Calculated properties

InGaZnO4 (R3m) with V on 11.1% of the In sites (1.4×10²¹ cm⁻³), crystal with Ga and Zn in separate layers, periodic array of neutral dopants, at the undoped r2SCAN lattice, site symmetry m, no spin-orbit coupling by r2SCAN (remark: not checked against measurements; another form is close in energy, and other methods may prefer it; the relaxation didn't fully converge) -> Ω_cell × rms electron–dopant matrix element Mkk′ for k and k′ 0.73 Å⁻¹ apart at 1.51 eV from the band edge 41 eV Å³
ZnSe (F-43m) with I on 1.56% of the Se sites (3.4×10²⁰ cm⁻³), periodic array of neutral dopants, at the undoped r2SCAN lattice, no spin-orbit coupling by r2SCAN (remark: not checked against measurements) -> Ω_cell × rms electron–dopant matrix element Mkk′ for k and k′ 0.48 Å⁻¹ apart at 0.94 eV from the band edge 26 eV Å³
MgZnO₂, Pmc2₁ phase, with 6.25% of Mg replaced by Ga (1.3 × 10^21 cm^-3), ordered alloy, periodically repeated neutral dopants, lattice constants fixed at the undoped r2SCAN values, no SOC by LAK on r2SCAN geometries (remark: not checked against measurements) -> Ω_cell × rms electron–dopant matrix element Mkk′ for k and k′ 0.74 Å⁻¹ apart at 1.26 eV from the band edge 79 eV Å³
2H-MoTe2 (P63/mmc) with Re on 3.12% of the Mo sites (4.1×10²⁰ cm⁻³), bulk layered crystal, periodic array of neutral dopants, at the undoped r2SCAN+rVV10 lattice, site symmetry mm2, no spin-orbit coupling by r2SCAN on r2SCAN+rVV10 geometries (remark: not checked against measurements; another form is close in energy, and other methods may prefer it) -> Ω_cell × rms electron–dopant matrix element Mkk′ for k and k′ 0.89 Å⁻¹ apart at 0.05 eV from the band edge 56 eV Å³